DFT results

We ran r2SCAN meta-GGA on CuPt-ordered Ga0.5Al0.5As (space group R3m) and found that its constant-volume temperature coefficient of the bandgap at 300 K is -0.32 meV/K, its zero-point vibrational correction to the bandgap without lattice expansion is -49 meV and its phonon-induced band gap shift at 300 K (fixed lattice, including zero-point motion) is -119 meV.